Q: What does r²SCAN give for AuAgInSn3 in Pmm2?
A: The density is 8.610 g/cm³, the mean distance to the nearest neighbour is 2.891 Å, the mean distance from In to its 4 nearest neighbours is 2.890 Å and the mean distance from Sn to its 4 nearest neighbours is 2.898 Å.

Task: estimate the r²SCAN result for V2In2N in R-3m.
Answer: density 7.298 g/cm³, mean distance to the nearest neighbour 2.338 Å and mean distance from the V site to its 3 nearest neighbours 2.016 Å